Calculated properties

HSE06 ΔSCF on r2SCAN geometries predicts that interstitial H in diamond-cubic Ge in Fd-3m (at the measured lattice, charge -1, atom: Ge with 1 H at 1.66 Å and 4 Ge at 2.43 to 2.74 Å, 1.7 Å from the defect) (remark: such values missed their lab check; one k-point can split like atoms by about 0.3 eV) has a Ge 2p core-level binding energy shift from the defect-free crystal of -0.48 eV.